compound; case; theory; remark; C_Q (e²qQ/h) of ⁷¹Ga [MHz]
amorphous InGaZnO4; Ga atom (bonded to 4 O at 1.80 to 1.86 Å), sample 1, generated by quenching, no defect introduced; r2SCAN with semicore states; "such values missed their lab check; a learned potential made the glass"; 13.2